First-principles data

compound, space group, system, functional, remark, result
ZrNiSi, P63mc, "(11-20) surface, 6.0 Å film", HSE12s, "doubtful: the cells may differ in a second way, such as a distortion that only some of them made, so their differences needn't come from the stated change", density of states within about 0.2 eV of the Fermi level 0.503 states/eV per atom
Co4PdNi, Amm2, "(110) surface, 4.3 Å film", HSE06, doubtful: it includes the strain energy of another functional's geometry, surface energy 1.41 J/m2
HgGa4As4S, R3m, "(11-20) surface, 8.0 Å film", PBEsol, -, electron affinity 3.97 eV
CsCoF₃(112̄0) surface, "P6₃/mmc, hexagonal", d_slab = 12.5 Å, PBEsol, -, magnetic moment 0.60 μB/atom
RuIr, I41/amd, "Au substituting for Ir, 1 in 16", PBEsol, doubtful, substitution energy 1.25 eV
LaAgCu, "C2/m, monoclinic", -, r²SCAN+SOC, doubtful: it includes the strain energy of another functional's geometry, formation energy -0.23 eV/atom
Cd5Zn3Se8, Cm, "neutral Zn interstitial, 32-atom cell, from the pure elements", PET-OMAD-S+D3(BJ) (machine-learned potential), -, formation energy 1.63 eV
K2Ag2GeS4, Fddd, "(001) surface, 10.4 Å film", HSE12s, doubtful: it includes the strain energy of another functional's geometry, surface energy 0.19 J/m2
Cs₂GeClBr₅, "I4mm, tetragonal", -, RS-DDH, -, calculated gap between filled and empty levels 3.006 eV
half-Heusler VCoGe, -, "As substituting for Ge (As_Ge), 1/8 substitution", r²SCAN+rVV10, -, substitution energy 0.06 eV
InNbO4, P2/c, "Si substituting for In, 1 in 4", vdW-DF2, "doubtful: the moment doesn't fit the electron count, so bands are partly filled on this k-mesh", net spin moment of the cell 0.878 μB; largest spin moment on one atom 0.411 μB
Ca₂Pd₂Cu(100) surface, "Immm, orthorhombic", d_slab = 6.4 Å, r2SCAN, -, surface energy 1.10 J/m2